Calculated properties

Q: What does DFT-PBE give for ordered AlP0.25As0.75 [Amm2] (-2.4% biaxial (001) strain at constant perpendicular cell length)?
A: The energy relative to the unstrained structure is 14.19 meV per atom and the mean in-plane normal stress in the tension-positive convention is -4.291 GPa.

Task: estimate the DFT-PBE result for ScNbO4 [Cmmm] (uniaxial strain ∥ [100]: +1.5%, transverse dimensions constant).
Answer: energy relative to the unstrained structure 3.689 meV per atom and applied uniaxial stress (σ > 0 for tension) 6.499 GPa

Task: estimate the PET-OMAD-S (machine-learned potential) result for δ-WN [P-6m2] (-0.75% biaxial strain in the (0001) plane).
Answer: energy relative to the unstrained structure 1.792 meV per atom and mean in-plane normal stress in the tension-positive convention -3.841 GPa

Task: estimate the PET-OMat-S (machine-learned potential) result for ideal β-cristobalite GeO2 [Fd-3m] (ε_biax = -1% in the (110) plane).
Answer: energy relative to the unstrained structure 2.171 meV per atom and mean in-plane normal stress in the tension-positive convention -1.649 GPa

Task: estimate the Stillinger-Weber (force field) result for ordered HgSe0.5Te0.5 [R3m] (+3% biaxial (10-10) strain at constant perpendicular cell length).
Answer: energy relative to the unstrained structure 17.41 meV per atom and mean in-plane normal stress in the tension-positive convention 2.855 GPa

Task: estimate the CHGNet 0.3.0 (machine-learned potential) result for Ba2CoCuO6 [P-3m1] (uniaxially strained by -4.5% along [0001]).
Answer: energy relative to the unstrained structure 9.339 meV per atom and applied uniaxial stress (σ > 0 for tension) -4.977 GPa

Q: What does DFT-PBE give for Hf2SnSiO8 [Cmm2] (ε_biax = -1.5% in the (010) plane) (remark: doubtful)?
A: The energy relative to the unstrained structure is 9.070 meV per atom.

Q: What does SevenNet-0 (machine-learned potential) give for CoNiCu2 [Imm2] (-1.5% uniaxial strain along [001])?
A: The energy relative to the unstrained structure is 1.269 meV per atom and the applied uniaxial stress (σ > 0 for tension) is -2.391 GPa.

Q: What does DFT-PBEsol give for Ba3SrTa2O9 [P-3m1] (ε_biax = -1.6% in the (11-20) plane)?
A: The energy relative to the unstrained structure is 4.512 meV per atom and the mean in-plane normal stress in the tension-positive convention is -3.010 GPa.

Q: What does PET-OMAD-S (machine-learned potential) give for Ru3Sb4 [C2/m] (+2.25% uniaxial strain along [010])?
A: The energy relative to the unstrained structure is 3.323 meV per atom and the applied uniaxial stress (σ > 0 for tension) is 2.606 GPa.

Q: What does DFT-r2SCAN give for BaSrTi2O6 [Fm-3m] (uniaxially strained by -1% along [110])?
A: The energy relative to the unstrained structure is 1.297 meV per atom and the applied uniaxial stress (σ > 0 for tension) is -3.076 GPa.

Q: What does DFT-PBE give for Ba2ZrTiO6 [Fm-3m] (ε_biax = +1.5% in the (001) plane)?
A: The energy relative to the unstrained structure is 5.577 meV per atom and the mean in-plane normal stress in the tension-positive convention is 4.397 GPa.

Q: What does EAM (force field) give for Fe4PtPdNi2 [Pmm2] (ε_biax = -3% in the (100) plane)?
A: The energy relative to the unstrained structure is 9.248 meV per atom and the mean in-plane normal stress in the tension-positive convention is -4.563 GPa.

Task: estimate the SevenNet-0 (machine-learned potential) result for naquite (FeSi) (uniaxially strained by -1% along [001]).
Answer: energy relative to the unstrained structure 0.479 meV per atom and applied uniaxial stress (σ > 0 for tension) -1.418 GPa

Q: What does CHGNet 0.3.0 (machine-learned potential) give for MnFeCo3Ni3 [P4mm] (uniaxially strained by +3% along [001])?
A: The energy relative to the unstrained structure is 1.608 meV per atom and the applied uniaxial stress (σ > 0 for tension) is 1.465 GPa.

Task: estimate the MACE-MPA-0 (machine-learned potential) result for calcite-type FeBO3 (uniaxial strain ∥ [0001]: +1.6%, transverse dimensions constant) (remark: not the ground state).
Answer: energy relative to the unstrained structure 1.507 meV per atom and applied uniaxial stress (σ > 0 for tension) 3.182 GPa